compound; case; method; remark; impurity segregation energy at the most favourable site with respect to a substitutional lattice site in bulk RuAl (negative = exothermic) [eV]
Al-substituting W at the [001] symmetric tilt Σ5 (310) grain boundary in CsCl-type RuAl; solute concentration at the boundary of 1 atom/0.84 nm²; PBEsol; not checked against measurements; 0.41